compound & system & method & remark & ΔΦ (vacuum level shift, no band bending) [eV] \\
\hline
clean Cu2O(111) & ordered monolayer of the thiol C11H24OS (R-SH → RS* + H*, R = 11-hydroxyundecyl, H* on a surface anion), 3.23 molecules per nm², 1 per cell & BEEF-vdW on rev-vdW-DF2 geometries & this kind of calculation missed its lab check; such changes were mostly too negative; a non-stoichiometric surface may be more stable; includes a rearrangement of the surface & -1.57 \\